Q: What does r2SCAN meta-GGA give for TaNb2C3 in P-3m1?
A: The minimum optical phonon frequency ω_min at the Γ point (imaginary modes negative) is 114.0 cm^-1.

Q: What does DFT (PBEsol) give for hexagonal tantalum diboride (+3.6% shear strain between [1-100] and [0001])?
A: The minimum optical phonon frequency ω_min at the Γ point (imaginary modes negative) is 395.6 cm^-1, the electron-phonon interaction constant lambda is 0.895 and the 300 K electron mean free path is 6.439 nm.